Experiment gives FeI2 (P-3m1) a formation enthalpy of -104.6 kJ/mol (single crystal, 298.15 K, decomposition equilibrium). rev-vdW-DF2 predicts that FeI2 [P-3m1, trigonal] has an enthalpy of formation of -0.36 eV/atom. MACE-MPA-0 (machine-learned potential) predicts that HfRu5N6 [P-6m2] (remark: doubtful: it relaxed to a cell whose proportions differ from the given one's by over 8%) has an enthalpy of formation of 0.23 eV/atom.